{"compound": "Ti4Pt4Si3Ge", "space_group": "P-43m", "method": "PET-OMAD-S (machine-learned potential)", "isotropic aggregate VS [km s⁻¹]": 2.670, "elastic-constant Debye temperature TD [K]": 348.1}
{"compound": "La2S2Se", "space_group": "Immm", "method": "PBEsol", "isotropic aggregate VS [km s⁻¹]": 1.892, "elastic-constant Debye temperature TD [K]": 199.4}
{"compound": "Cd2Mg4SOTe4", "space_group": "C2", "method": "PBEsol", "isotropic aggregate VS [km s⁻¹]": 1.660, "elastic-constant Debye temperature TD [K]": 185.2}
{"compound": "Ti3Ta6MoW2", "space_group": "Immm", "method": "EAM (force field)", "isotropic aggregate VS [km s⁻¹]": 2.338, "elastic-constant Debye temperature TD [K]": 301.9}
{"compound": "SrCa5Te6", "space_group": "C2/m", "method": "PBEsol", "isotropic aggregate VS [km s⁻¹]": 2.324, "elastic-constant Debye temperature TD [K]": 241.8}
{"compound": "Sr2K3TlO4", "space_group": "Cm", "method": "r2SCAN+D3(BJ)", "isotropic aggregate VS [km s⁻¹]": 1.776, "elastic-constant Debye temperature TD [K]": 214.3}
{"compound": "Rb4Pd2SeS3", "space_group": "Cm", "method": "MACE-MPA-0 (machine-learned potential)", "isotropic aggregate VS [km s⁻¹]": 1.732, "elastic-constant Debye temperature TD [K]": 189.6}
{"compound": "Pt3Sn4", "space_group": "C2/m", "method": "PBEsol", "isotropic aggregate VS [km s⁻¹]": 1.772, "elastic-constant Debye temperature TD [K]": 216.8}
{"compound": "Ba3Sr3P3I2Cl", "space_group": "Cm", "method": "PBEsol", "isotropic aggregate VS [km s⁻¹]": 1.990, "elastic-constant Debye temperature TD [K]": 202.2}
{"compound": "Ag2ScInS4", "space_group": "I-4", "method": "WC", "isotropic aggregate VS [km s⁻¹]": 1.449, "elastic-constant Debye temperature TD [K]": 170.8}
{"compound": "CsAuZnTe2", "space_group": "Cmme", "method": "PBEsol", "isotropic aggregate VS [km s⁻¹]": 0.875, "elastic-constant Debye temperature TD [K]": 91.37}
{"compound": "Zn2Cd2SSe2Te", "space_group": "Cm", "method": "Stillinger-Weber (force field)", "isotropic aggregate VS [km s⁻¹]": 2.328, "elastic-constant Debye temperature TD [K]": 262.4}
{"compound": "ZnTlAlSe3Te", "space_group": "P1", "method": "PBEsol", "isotropic aggregate VS [km s⁻¹]": 1.747, "elastic-constant Debye temperature TD [K]": 193.4}
{"compound": "Y4SeS3Te2", "space_group": "C2", "method": "SevenNet-l3i5 (machine-learned potential)", "isotropic aggregate VS [km s⁻¹]": 2.131, "elastic-constant Debye temperature TD [K]": 225.4}
{"compound": "Sr2Zr3O8", "space_group": "C2/m", "method": "PBEsol", "isotropic aggregate VS [km s⁻¹]": 3.148, "elastic-constant Debye temperature TD [K]": 424.2}
{"compound": "Y4Ag3AuTe2", "space_group": "Imm2", "method": "MACE-MPA-0 (machine-learned potential)", "isotropic aggregate VS [km s⁻¹]": 1.787, "elastic-constant Debye temperature TD [K]": 199.2}
{"compound": "wurtz-stannite AgCd2GaSe4", "method": "PBEsol", "isotropic aggregate VS [km s⁻¹]": 1.703, "elastic-constant Debye temperature TD [K]": 192.4}
{"compound": "Sn4Se7S", "space_group": "R3m", "method": "PBEsol", "isotropic aggregate VS [km s⁻¹]": 1.967, "elastic-constant Debye temperature TD [K]": 219.2}
{"compound": "ReRh2", "space_group": "Immm", "method": "HISS", "isotropic aggregate VS [km s⁻¹]": 3.614, "elastic-constant Debye temperature TD [K]": 501.8}
{"compound": "SrCa2SSe2", "space_group": "Immm", "method": "PBEsol", "isotropic aggregate VS [km s⁻¹]": 2.981, "elastic-constant Debye temperature TD [K]": 333.1}
{"compound": "Cu3Sc2AlO6", "space_group": "C2/m", "method": "PBEsol", "isotropic aggregate VS [km s⁻¹]": 3.390, "elastic-constant Debye temperature TD [K]": 499.7}
{"compound": "MgHgZnS3", "space_group": "Pmm2", "method": "PBEsol", "isotropic aggregate VS [km s⁻¹]": 2.089, "elastic-constant Debye temperature TD [K]": 248.8}
{"compound": "NbW3TiC5", "space_group": "P3m1", "method": "PBEsol", "isotropic aggregate VS [km s⁻¹]": 3.427, "elastic-constant Debye temperature TD [K]": 521.6}
{"compound": "Ba4Li3AgSb4", "space_group": "Imm2", "method": "PBEsol", "isotropic aggregate VS [km s⁻¹]": 2.222, "elastic-constant Debye temperature TD [K]": 233.8}
{"compound": "HgZn3SeTe2S", "space_group": "Pm", "method": "Stillinger-Weber (force field)", "isotropic aggregate VS [km s⁻¹]": 2.113, "elastic-constant Debye temperature TD [K]": 238.6}
{"compound": "silver bismuth tungstate (AgBiW2O8)", "space_group": "P-1", "method": "HSEsol", "isotropic aggregate VS [km s⁻¹]": 2.254, "elastic-constant Debye temperature TD [K]": 316.5}
{"compound": "YSbO4", "space_group": "Cmmm", "method": "LDA", "isotropic aggregate VS [km s⁻¹]": 3.682, "elastic-constant Debye temperature TD [K]": 524.1}
{"compound": "SrAg2Ga", "space_group": "R-3m", "method": "HSE06", "isotropic aggregate VS [km s⁻¹]": 1.845, "elastic-constant Debye temperature TD [K]": 209.2}
{"compound": "BaSr2Zn3O6", "space_group": "C2", "method": "SevenNet-l3i5 (machine-learned potential)", "isotropic aggregate VS [km s⁻¹]": 2.450, "elastic-constant Debye temperature TD [K]": 322.4}
{"compound": "IrRh2Zn", "space_group": "Cmmm", "method": "PBEsol", "isotropic aggregate VS [km s⁻¹]": 2.948, "elastic-constant Debye temperature TD [K]": 411.0}
{"compound": "CrAg5", "space_group": "Cmmm", "method": "PBEsol", "isotropic aggregate VS [km s⁻¹]": 1.952, "elastic-constant Debye temperature TD [K]": 256.8}
{"compound": "Ru2PtAg", "space_group": "Pmmm", "method": "PBEsol", "isotropic aggregate VS [km s⁻¹]": 2.736, "elastic-constant Debye temperature TD [K]": 373.0}